Simulation summary

An O atom (bonded to 2 Ga and 1 Zn; 3.16 Å from the defect) at interstitial H (charge +1; as a hydroxyl; nearest metals Ga at 2.4 Å, Ga at 2.4 Å, Ga at 2.5 Å, Ga at 2.9 Å and Zn at 3.1 Å) in amorphous Ga-Zn mixed oxide with a molar Ga-to-Zn ratio of 5:1 was studied in r²SCAN (remark: not checked against measurements; a learned potential made the glass; without the cell's charged background, about 0.2 eV higher per unit of positive charge; with the core hole its sign may differ), where its O 1s BE shift (initial state only) vs. mean O BE of the defect-free film equals 0.16 eV and its initial-state contribution to the O 1s binding energy shift, referenced to the same atom with no defect present equals 0.19 eV.
An O atom (bonded to 2 Ga and 1 Zn; 3.67 Å from the defect) at interstitial H (charge +1; as a hydroxyl; nearest metals Zn at 2.5 Å, Ga at 2.5 Å, Zn at 2.5 Å, Zn at 2.6 Å and Ga at 2.8 Å) in amorphous Ga-Zn oxide (Ga:Zn = 1:1) was studied in r²SCAN (remark: not checked against measurements; a learned potential made the glass; includes a lasting rearrangement of the glass; without the cell's charged background, about 0.2 eV higher per unit of positive charge; with the core hole its sign may differ), where its O 1s BE shift (initial state only) vs. mean O BE of the defect-free film equals 0.09 eV and its initial-state contribution to the O 1s binding energy shift, referenced to the same atom with no defect present equals 0.01 eV.
Within r²SCAN, an O atom (bonded to 2 In and 2 Zn; 3.63 Å from the defect) at interstitial H (charge +1; as a hydroxyl; nearest metals In at 2.6 Å, In at 2.7 Å, In at 2.8 Å, In at 2.9 Å and In at 3.1 Å) in amorphous In-Zn oxide (In:Zn = 5:1) (remark: not checked against measurements; a learned potential made the glass; without the cell's charged background, about 0.2 eV higher per unit of positive charge; with the core hole its sign may differ) is found to have an O 1s BE shift (initial state only) vs. mean O BE of the defect-free film of 0.46 eV and an initial-state contribution to the O 1s binding energy shift, referenced to the same atom with no defect present of 0.13 eV.
An O atom (bonded to 3 Ga; 3.12 Å from the defect) at interstitial H (charge -1; as H on metal; nearest metals Ga at 1.6 Å, Ga at 2.2 Å, Ga at 2.6 Å, In at 2.8 Å and Ga at 3.1 Å) in amorphous In-Ga mixed oxide with a molar In-to-Ga ratio of 1:2 was studied in r²SCAN (remark: not checked against measurements; a learned potential made the glass; usually not the lowest form at this charge; without the cell's charged background, about 0.2 eV higher per unit of positive charge; with the core hole its sign may differ), where its O 1s BE shift (initial state only) vs. mean O BE of the defect-free film equals 0.25 eV and its initial-state contribution to the O 1s binding energy shift, referenced to the same atom with no defect present equals 0.03 eV.
Within r²SCAN, an O atom (bonded to 2 Ga and 1 Zn; 3.43 Å from the defect) at an O vacancy (charge +2; the missing O was bonded to 1 Ga and 2 Zn; nearest metals Zn at 2.2 Å, Ga at 2.7 Å, Zn at 2.8 Å, Zn at 3.0 Å and Ga at 3.5 Å) in InGaZnO₄ quenched into the amorphous state at 3 K ps⁻¹ (remark: not checked against measurements; a learned potential made the glass; includes a lasting rearrangement of the glass; without the cell's charged background, about 0.2 eV higher per unit of positive charge; with the core hole its sign may differ) is found to have an O 1s BE shift (initial state only) vs. mean O BE of the defect-free film of 0.33 eV and an initial-state contribution to the O 1s binding energy shift, referenced to the same atom with no defect present of 0.10 eV.
Within r²SCAN, an O atom (bonded to 3 In and 1 Ga; 3.99 Å from the defect) at an O vacancy (charge 0; the missing O was bonded to 3 In; nearest metals In at 1.7 Å, In at 2.0 Å, In at 2.2 Å, In at 3.2 Å and In at 3.3 Å) in amorphous In-Ga oxide (In:Ga = 2:1) (remark: not checked against measurements; a learned potential made the glass; with the core hole its sign may differ) is found to have an O 1s BE shift (initial state only) vs. mean O BE of the defect-free film of -0.13 eV and an initial-state contribution to the O 1s binding energy shift, referenced to the same atom with no defect present of 0.06 eV.
Within r²SCAN, an O atom (bonded to 3 Ga and 1 Zn; to 3 Ga without the defect; 3.04 Å from the defect) at interstitial H (charge -1; as H on metal; nearest metals Ga at 1.5 Å, Ga at 2.6 Å, Ga at 2.6 Å, In at 2.9 Å and Zn at 3.2 Å) in amorphous 1:4:1 indium-gallium-zinc oxide (remark: not checked against measurements; a learned potential made the glass; usually not the lowest form at this charge; includes a lasting rearrangement of the glass; without the cell's charged background, about 0.2 eV higher per unit of positive charge; with the core hole its sign may differ) is found to have an O 1s BE shift (initial state only) vs. mean O BE of the defect-free film of -0.08 eV and an initial-state contribution to the O 1s binding energy shift, referenced to the same atom with no defect present of -0.28 eV.